Calculated properties

We ran TASK on InAlTe₃ (Cc, No. 9) and found that its calculated band gap is 1.58 eV.

We ran r²SCAN on CaMgSc₂Zn₄ (R-3m, No. 166) and found that its volume is 19.3 Å³ per atom.

When Sc₃Ru₃BP₂(10-10) surface (P-62m, No. 189) (22.6 Å film) is calculated with r²SCAN, the mean distance to the nearest neighbour is 2.444 Å, the distance between the film's outermost nuclei is 21.28 Å and the shortest distance between two atoms is 2.272 Å.

We ran rVV10 on Al replacing S (site 2 of 3) in ZrS₃ (P2₁/m, No. 11) (1 in 36) (remark: doubtful) and found that its net spin moment of the cell is 0.439 μB and its largest spin moment on one atom is 0.052 μB.

We ran optB88-vdW on a neutral Mg antisite on the Zn site in MgScAu₄Zn₂ (R-3m, No. 166) (32-atom cell, from the pure elements) (remark: doubtful: it includes the strain energy of another functional's geometry) and found that its defect formation energy is -0.46 eV.

When the (001) surface of Cu4MnTe4 (I-42m) (11.8 Å film) is calculated with PET-OMat-S (machine-learned potential), the surface energy is 0.46 J/m².

When VIr₅(100) surface (Cmmm, No. 65) (7.6 Å film) is calculated with HSE06 (remark: doubtful: it includes the strain energy of another functional's geometry), the surface energy is 3.57 J/m².

We ran LDA on KLiS(100) surface (P4/nmm, No. 129) (4.3 Å film) (remark: doubtful: it includes the strain energy of another functional's geometry) and found that its surface energy is 0.53 J/m².

We ran HSE06 on the (110) surface of Ti2TaBi (P4/mmm) (12.3 Å film) (remark: doubtful: it includes the strain energy of another functional's geometry) and found that its surface energy is 1.34 J/m².

We ran optPBE-vdW on a neutral Bi vacancy (site 2 of 2) in InBi₄Se₇ (P-3m1, No. 164) (36-atom cell, from the pure elements) (remark: doubtful: it includes the strain energy of another functional's geometry) and found that its defect formation energy is 2.15 eV.

We ran r2SCAN+rVV10 on Cd₅ZnTe₆(10-10) surface (P31m, No. 157) (20.4 Å film) and found that its calculated band gap is 1.58 eV.

When Ga replacing Hg (next to 2 Se and 2 Te) in MgHg₃Se₂Te₂ (Pmm2, No. 25) (1 in 12) is calculated with PBEsol, the substitution energy is -0.14 eV.